Calculated properties

Compound & Method & Remark & Result \\
\hline
Ir(110)/V$_3$Si(110) & r2SCAN+rVV10 & - & work of interfacial separation 7.63 J m-2; minimum interfacial distance 2.37 Å; contact potential 1.19 eV \\
Pm-3m LaZn(111) on Fm-3m CaF2(111), fit 3 & r2SCAN+rVV10 & this method failed a lab check: work of separation & work of interfacial separation 0.530 J m-2 \\
Ta(110)/CuTe(001) & r2SCAN+rVV10 & - & work of interfacial separation 2.31 J m-2; minimum interfacial distance 2.68 Å; contact potential 0.315 eV \\
GdGaO$_3$(100)/GeSe(001), coincidence cell 2 & r2SCAN+rVV10 & - & work of interfacial separation 0.751 J m-2; minimum interfacial distance 1.86 Å; interface dipole Δ -0.387 eV \\
PdSi(011)/ScSb(100) & r2SCAN+rVV10 & - & work of interfacial separation 1.31 J m-2; minimum interfacial distance 2.62 Å; contact potential 0.519 eV \\
CrBr$_3$(0001)/Si(110) & r2SCAN+rVV10 & - & work of interfacial separation 0.215 J m-2; minimum interfacial distance 3.31 Å; interface dipole Δ 0.109 eV \\
SrWO$_4$(112)/triclinic HfZrO$_4$(001) [baddeleyite (001)] & r2SCAN+rVV10 & - & work of interfacial separation 1.56 J m-2; minimum interfacial distance 2.02 Å; interface dipole Δ -0.217 eV \\
rubidium hexachloroplatinate (111) (Fm$\bar{3}$m)/rubidium hexachlorostannate (111) (Fm$\bar{3}$m) interface & r2SCAN+rVV10 & - & work of interfacial separation 0.347 J m-2; minimum interfacial distance 3.48 Å; interface dipole Δ 0.0227 eV \\
R-3m RbLaS2(0001) on P63/mmc BN(0001) & r2SCAN+rVV10 & - & work of interfacial separation 0.172 J m-2; minimum interfacial distance 3.34 Å; interface dipole Δ -0.0321 eV \\
ZnSe$_2$(100)/Ca$_2$PI(10-14) & r2SCAN+rVV10 & - & work of interfacial separation 0.909 J m-2; minimum interfacial distance 2.29 Å; interface dipole Δ 1.25 eV \\
PtCoO$_2$(01-12)/Cu(110), coincidence cell 2 & r2SCAN+rVV10 & - & work of interfacial separation 2.20 J m-2; minimum interfacial distance 1.97 Å; contact potential 0.438 eV \\
Ti$_3$AlC$_2$(0001)/TiC(100) & r2SCAN+rVV10 & - & work of interfacial separation 3.88 J m-2; minimum interfacial distance 2.18 Å; contact potential 0.187 eV \\